Simulation summary

Crystal  Symmetry  System  Theory  Remark  Result
α-cristobalite SiO2(101) surface with 4.9 single silanol groups per nm²  -  surface O atom (bonded to H and Si, and to Hf of the adsorbate; level with the adsorbate-free surface's top heavy atom) beside the adsorbed product of the step O-Hf(NEt2)3* + H2S → O-Hf(NEt2)2(SH)* + HNEt2 (earlier: Hf(NEt2)4 binds at O-H and loses NEt2 as HNEt2), surface coverage 0.61 nm⁻²  r2SCAN on r2SCAN+rVV10 geometries  the product may have lower forms  ground-state partial charge on O from Bader analysis -1.49 e; q_Bader(O) with the core hole (hole charge included) -0.94 e
bare monoclinic HfO2(-111)  -  surface O atom (bonded to 2 Hf, and to Ti of the adsorbate; 0.2 Å above the adsorbate-free surface's top heavy atom) beside reacted TiI4 (split into I3Ti (on Hf and O) and I (on Hf)), coverage 0.76 per nm²  r2SCAN on r2SCAN+rVV10 geometries  other products may be lower  ground-state partial charge on O from Bader analysis -1.17 e; q_Bader(O) with the core hole (hole charge included) -0.75 e
hexagonal La2O3  P-3m1  Sr on La's site next to Zr on La's site, charge 0  r²SCAN  -  q_Bader(O) averaged over 2 atoms 4.0 Å from the defect center -1.42 e; Bader effective charge of an individual O atom at a distance of 4.1 Å from the defect center -1.43 e; Bader effective charge of an individual O atom at a distance of 4.7 Å from the defect center -1.45 e; q_Bader(La) averaged over 2 atoms 5.1 Å from the defect center 2.08 e; Bader effective charge of an individual O atom at a distance of 5.2 Å from the defect center -1.37 e
quartz-type germanium dioxide  -  (Vac_O–Vac_Ge) defect complex, in the q = -2 charge state  r²SCAN  -  Bader effective charge of an individual O atom at a distance of 6.8 Å from the defect center -1.28 e
hydroxylated α-Al2O3(0001), with 5.1 terminal OH and 5.1 bridging OH per nm²  -  O atom (bonded to H and C; accepting an H bond from O, donating an H bond to O) of intact adsorbed acetylacetone (enol), coverage 0.73 per nm²  r2SCAN on r2SCAN+rVV10 geometries  a bond of the surface opens  ground-state partial charge on O from Bader analysis -1.26 e; q_Bader(O) with the core hole (hole charge included) -0.76 e; increase in the adsorbate's Bader electron population with the core hole (an overestimate of the charge transfer) 0.15
bare monoclinic ZrO2(-111)  -  O atom (bonded to C, and to Zr of the surface) of intact adsorbed CF3COOH, coverage 0.75 per nm²  r2SCAN on r2SCAN+rVV10 geometries  at best metastable, as a reacted form is lower; a bond of the surface opens  ground-state partial charge on O from Bader analysis -1.27 e; q_Bader(O) with the core hole (hole charge included) -0.73 e; increase in the adsorbate's Bader electron population with the core hole (an overestimate of the charge transfer) 0.33
ordered Hf0.5Zr0.5O2  Pc  (N_O–La_Hf) defect complex, polar orthorhombic phase, alternating Hf/Zr (001) layers, charge state 0, O site coordinated by 2 Hf (2.12–2.24 Å) and 2 Zr (2.15–2.26 Å)  r²SCAN  -  Bader effective charge of an individual O atom at a distance of 2.3 Å from the defect center -1.33 e; Bader effective charge of an individual O atom at a distance of 2.4 Å from the defect center -1.33 e; Bader effective charge of an individual Hf atom at a distance of 2.6 Å from the defect center 2.58 e; Bader effective charge of an individual Zr atom at a distance of 2.7 Å from the defect center 2.60 e; O Bader charge averaged over 2 atoms of the type with the lower signed value among 2 types 2.7 Å from the defect center -1.33 e; Bader charge on a single O atom at 2.7 Å from the defect centre, the higher of 2 distinct values there -0.97 e